| Crystal | Symmetry | Case | Method | Remark | Result |
|---|---|---|---|---|---|
| cubic MgTiRuIr | F4̄3m, No. 216 | - | DFT-LDA | - | lowest optical phonon at the zone centre (negative if imaginary) 165.5 cm⁻¹ |
| Fe5Si | Cmmm | - | GGA-PBEsol | doubtful: it relaxed to a cell whose proportions differ from the given one's by over 8% | lowest optical phonon at the zone centre (negative if imaginary) 132.4 cm⁻¹ |
| tetragonal CaAgCuSi₂ | I4̄m2, No. 119 | - | DFT-LDA | - | lowest optical phonon at the zone centre (negative if imaginary) 104.0 cm⁻¹ |
| orthorhombic WIn₂AsO₈ | Cmmm, No. 65 | in the unit cell of WIn₂SbO₈ | GGA-PBEsol | - | lowest optical phonon at the zone centre (negative if imaginary) -183.5 cm⁻¹ |
| orthorhombic BaSr₃Co₂Pd₂N₂ | Fmmm, No. 69 | (010) in-plane biaxial strain of +0.5% | PET-MAD-S 1.6 (machine-learned potential) | - | lowest optical phonon at the zone centre (negative if imaginary) -44.33 cm⁻¹ |
| cubic CoMgSb | F4̄3m, No. 216 | - | GGA-PBEsol | - | lowest optical phonon at the zone centre (negative if imaginary) 192.4 cm⁻¹; electron-phonon coupling constant λ 0.317; electrons' mean free path at 300 K 7.671 nm |
| orthorhombic Sc₃Bi₂Se | Immm, No. 71 | - | HSE | - | lowest optical phonon at the zone centre (negative if imaginary) 49.88 cm⁻¹ |
| 2H-NbSe₂ | - | (0001) in-plane biaxial strain of +1.5% | HSE06+D3(BJ) | - | lowest optical phonon at the zone centre (negative if imaginary) 22.39 cm⁻¹ |
| monoclinic MgOF | C2/m, No. 12 | - | r²SCAN | - | lowest optical phonon at the zone centre (negative if imaginary) 195.2 cm⁻¹; mean electronic relative permittivity 2.436; long-wavelength refractive index (mean over directions) 1.561 |
| Pd3CuAg2O6 | P2/m | on the lattice of Pd3Ag2AuO6 | GGA-PBEsol | - | lowest optical phonon at the zone centre (negative if imaginary) 77.93 cm⁻¹ |
| tetragonal Ta₂Co | I4/mcm, No. 140 | (110) in-plane biaxial strain of +2% | r²SCAN | - | lowest optical phonon at the zone centre (negative if imaginary) 91.15 cm⁻¹ |
| LaPtNAs | P4/nmm | - | HSE | - | lowest optical phonon at the zone centre (negative if imaginary) 20.24 cm⁻¹ |
| tetragonal In₂AlP₂As | I4̄m2, No. 119 | - | PET-OMat-S (machine-learned potential) | - | lowest optical phonon at the zone centre (negative if imaginary) 56.34 cm⁻¹ |
| trigonal In₃AlP₂As₂ | P3m1, No. 156 | uniaxial strain ∥ [11̄00]: -1.5% | HSE | - | lowest optical phonon at the zone centre (negative if imaginary) 39.79 cm⁻¹ |
| orthorhombic MnFe₂ | Cmcm, No. 63 | under biaxial strain of +2.4% in the (100) plane, other dimensions fixed | MEAM (force field) | - | lowest optical phonon at the zone centre (negative if imaginary) 79.03 cm⁻¹ |
| monoclinic ZnN₆ | C2, No. 5 | uniaxial strain ∥ [100]: +3% | GGA-PBEsol | - | lowest optical phonon at the zone centre (negative if imaginary) 59.51 cm⁻¹; mean electronic relative permittivity 3.078; long-wavelength refractive index (mean over directions) 1.754 |